{"compound": "AlN", "system": "aluminum vacancy next to zirconium on the aluminum site (VAl–ZrAl), charge +1, spin 3/2, about Cs symmetry, nucleus: Al with 4 N at 1.88 to 1.89 Å, 1.89 Å from the atom with the most spin, mean of 2 alike", "method": "HSE06 hybrid DFT", "remark": "the ground state is unsure; the isotropic part lacks core polarization", "principal ²⁷Al hyperfine value (smallest in size) [MHz]": -7.54, "principal ²⁷Al hyperfine value (middle in size) [MHz]": -8.85, "principal ²⁷Al hyperfine value (largest in size) [MHz]": -9.04}